First-principles data

DFT (PBE) predicts that GaScN2 (space group P3m1) has a volume of 13.2 Å³/atom.
rigid-ion Morse (force field) gives GeSiO4 (space group No. 164) (pressurized to 4 GPa) a volume of 18.3 Å³/atom.